[SOGGA] monoclinic ordered CaPdSn1.5Ge0.5 in Cm (remark: doubtful: it includes the strain energy of another functional's geometry): mixing enthalpy with respect to Cmcm CaPdSn2 and Cmcm CaPdGe2 = 11.68 meV/atom